Computed values

Compound  System  Functional  Remark  Log10 of the equilibrium fractional coverage by the intact molecule, ignoring reactions (400 °C)
amorphous SiO2 with 4.1 OH/nm²  MoCl5 adsorbed on a full inhibitor layer of phenylphosphonic acid (bound by PhPO3H2 + OH* → PC6H6O3* + H2O; 3.4 per nm²), less one molecule per cell,, at a gas pressure of 10 Pa, in a 1.45 nm² simulation cell  transition-state theory on optB88-vdW//r²SCAN+rVV10  not checked against measurements; one patch of a glass that a learned potential made; the slab has a lower form; with estimated vibrations  -0.1